Computed values

Cd4 O8 Si1 Sn1 (No. 10) | r2SCAN | minimum distance from Sn to its nearest neighbors 2.064 Å | distance from tin to the furthest atom in its first coordination sphere 2.075 Å
S1 Se1 Sn4 Te2 (No. 65), at 4 GPa | r2SCAN (remark: doubtful) | minimum distance from Sn to its nearest neighbors 2.944 Å
AgCuSnTe3 (P21/m) | r2SCAN | minimum distance from Sn to its nearest neighbors 2.994 Å | distance from tin to the furthest atom in its first coordination sphere 3.091 Å
Se1 Sn3 Te2 (No. 15) | r2SCAN | minimum distance from Sn to its nearest neighbors 3.007 Å | distance from tin to the furthest atom in its first coordination sphere 3.253 Å
HfSn2S5Se (Cm) | r²SCAN+rVV10 | minimum distance from Sn to its nearest neighbors 2.556 Å | distance from tin to the furthest atom in its first coordination sphere 2.672 Å
Y-Co-Ni-Sn compound Y4CoNi3Sn2 (No. 8) | r2SCAN | minimum distance from Sn to its nearest neighbors 2.746 Å | distance from tin to the furthest atom in its first coordination sphere 2.779 Å
O5 Se1 Sn1 (No. 15) | r2SCAN | minimum distance from Sn to its nearest neighbors 1.933 Å | distance from tin to the furthest atom in its first coordination sphere 2.150 Å